DFT results

- amorphous InGaZnO4 quenched at 3 K/ps, Zn atom (bonded to 4 O; 2.90 Å from the defect) at an O vacancy holding two H (charge +2; as one H on metal and a hydroxyl; the missing O was bonded to 1 In, 1 Ga and 1 Zn; nearest metals In at 2.0 Å, Ga at 2.0 Å, Zn at 2.5 Å, Zn at 2.9 Å and Ga at 2.9 Å): HSE06 on r2SCAN geometries (remark: such values missed their lab check; a learned potential made the glass) C_Q (e²qQ/h) of ⁶⁷Zn 25.7 MHz
- indium phosphide (F-43m), pulled along [100] under a steady isostatic pressure of 4 GPa, otherwise free to deform, stress and strain zeroed after pressurization: r²SCAN (remark: past the first instability in r2SCAN) ε_trans (⊥ load, ⊥ [010]) at ε_axial = +27.5% -7.4 %, ε_trans (⊥ load, ⊥ [010]) at ε_axial = +30% -8.1 %, ε_trans (⊥ load, ⊥ [010]) at ε_axial = +32.5% -8.8 %, ε_trans (⊥ load, ⊥ [010]) at ε_axial = +35% -9.8 %, ε_trans (⊥ load, ⊥ [010]) at ε_axial = +37.5% -11.2 %
- AlH2F_ads → AlHF_ads + H_ads on aluminum-terminated Al3Ta(110): RPBE//rev-vdW-DF2 (remark: this method puts whole depositions too far uphill) surface reaction energy ΔE, each adsorbate in its own cell 0.66 eV
- the gas-phase ligand exchange Ga(CH3)3 + BCl3 → Ga(CH3)2Cl + BCl2CH3: transition-state theory with Eckart tunneling on ωB97M-V//ωB97X-D3(BJ) (remark: not checked against measurements) high-pressure-limit log₁₀(reaction efficiency per collision) at 100 °C -8.6, high-pressure-limit log₁₀(reaction efficiency per collision) at 200 °C -7.9, high-pressure-limit log₁₀(reaction efficiency per collision) at 300 °C -7.4, high-pressure-limit log₁₀(reaction efficiency per collision) at 400 °C -7.0